Calculated properties

Formula & Symmetry & Case & Method & Result \\
\hline
Na$_{3}$AlH$_{2}$P$_{2}$O$_{9}$ & C2/m, #12 & mobile electrons & r²SCAN with spin–orbit coupling & Seebeck coefficient α for a doping density of 1e+18/cm³ at 600 K -501 μV K⁻¹; Seebeck coefficient α for a doping density of 1e+19/cm³ at 600 K -305 μV K⁻¹; Seebeck coefficient α for a doping density of 1e+20/cm³ at 600 K -129 μV K⁻¹ \\
Li4Al3Si3O12Cl & P-43n & - & r²SCAN & powder SHG coefficient 0.18 pm/V; max. d$_{SHG}$ (all polarizations parallel) 0.24 pm/V; refr. index 1.537; Miller's ratio 0.070 pm/V \\